Computed values

| compound | system | functional | remark | result |
|---|---|---|---|---|
| amorphous HfO2 surface with an OH density of 6.7 nm⁻² | reaction O-H* + HfCp(OMe)3 → O-Hf(C5H5)(OMe)2* + MeOH (HfCp(OMe)3 = (cyclopentadienyl)trimethoxohafnium) at a full inhibitor layer of aniline (bound by aniline + OH* → C6H6N* + H2O; 4.2 per nm²), A = 1.19 nm² per cell | optB88-vdW//r2SCAN+rVV10 | not checked against measurements; a surface atom is drawn up, over an unknown barrier; one patch of a glass that a learned potential made | ΔE, separated reactants → adsorbed products 0.47 eV; reaction energy from the separated reactants to the separated products 1.06 eV |
| bare TiN(100) | reaction [C5H8N]* + Ru(tmm)(CO)3 → [C5H8N]Ru(tmm)(CO)2* + CO (Ru(tmm)(CO)3 = tricarbonyl(trimethylenemethane)ruthenium) at a full inhibitor layer of pentanenitrile (bound by BuCN → C5H8N* + ½ H2; 2.8 per nm²), less one molecule per cell,, 1.78 nm² cell | r2SCAN+rVV10 | an unconfirmed saddle | Bader atomic charge of the N atom taking part in the reaction, at the transition state -1.43 e; Bader atomic charge of the Ru atom taking part in the reaction, at the transition state 0.84 e; Bader atomic charge of the C atom taking part in the reaction, at the transition state 1.11 e |
| bare W(110) | reaction Hf(NMe2)4 → C8H23HfN4* + H* (by C-H scission; Hf(NMe2)4 = tetrakis(dimethylamido)hafnium) at a full inhibitor layer of (tert-butyl)(dimethylamino)dimethylsilane (bound by SiMe2(tBu)(NMe2) → SiC8H20N* + ½ H2; 2.0 per nm²), less one molecule per cell,, 1.48 nm² cell, gas at 10 Pa | transition-state theory on rev-vdW-DF2//r2SCAN+rVV10 | not checked against measurements; an unconfirmed saddle; with estimated vibrations | log10 of the site-normalised net rate (s⁻¹) at 150 °C, parallel reactions not considered -1.1; log10 of the site-normalised net rate (s⁻¹) at 250 °C, parallel reactions not considered -2.2; log10 of the site-normalised net rate (s⁻¹) at 350 °C, parallel reactions not considered -2.9 |
| clean Ru(0001) | reaction [C4H9Si]H* + Ru(EtCp)2 → [C4H9Si]Ru(EtCp)* + EtCpH (Ru(EtCp)2 = bis(ethylcyclopentadienyl)ruthenium) at a full inhibitor layer of butylsilane (bound by SiH3(nBu) → SiC4H10* + H2; 6.3 per nm²), less one molecule per cell,, 1.57 nm² supercell, gas pressure 10 Pa | transition-state theory on optB88-vdW//r2SCAN+rVV10 | not checked against measurements; from a constrained structure, not a true saddle; the final products' energy is unknown; the reference layer relaxed to a lower form; with estimated vibrations | log10 of the site-normalised net rate (s⁻¹) at 150 °C, parallel reactions not considered -94.8; log10 of the site-normalised net rate (s⁻¹) at 250 °C, parallel reactions not considered -77.0; log10 of the site-normalised net rate (s⁻¹) at 350 °C, parallel reactions not considered -64.9 |